First-principles data

Q: What does GFN1-xTB (tight binding) give for SnSi4C5 (R3m) (+6.75% shear strain between [1-100] and [0001])?
A: The mean electron mass is 0.69 m_e.

Q: What does DFT-PBEsol give for MgZr2O5 (Cmcm) (+1.5% biaxial strain in the (001) plane, other dimensions held)?
A: The mean electron mass is 1.63 m_e.

Q: What does r2SCAN+D3(BJ)-ATM give for BaSnP2O8 (C2/m)?
A: The mean electron mass is 0.63 m_e.

Task: estimate the DFT-r2SCAN result for AlHf2NbO8 (I-4).
Answer: mean electron mass 1.54 m_e

Q: What does GFN1-xTB (tight binding) give for GeSi4C5 (R3m) (on the lattice of SnSi4C5)?
A: The mean electron mass is 0.57 m_e.

Q: What does PW91 give for ordered Ga0.25Al0.75N (Cm)?
A: The mean electron mass is 0.28 m_e.

Q: What does DFT-PBEsol give for YSi2NbO8 (I-4) (+1.5% biaxial strain in the (100) plane, other dimensions held) (remark: doubtful: the k-points may have missed a band edge, or a crossing of bands)?
A: The mean electron mass is 5.36 m_e.

Q: What does DFT-r2SCAN give for LaScB2Se6 (R-3)?
A: The mean electron mass is 1.04 m_e.